Simulation summary

Task: estimate the r2SCAN meta-GGA result for a random fcc Ir0.5Pt0.5 alloy.
Answer: average net Bader charge of Pt -0.09 e and average net Bader charge of Ir 0.09 e

Task: estimate the r2SCAN meta-GGA result for PtAl2 (Fm-3m).
Answer: mean net Bader charge per Pt atom -3.83 e and mean net Bader charge per Al atom 1.91 e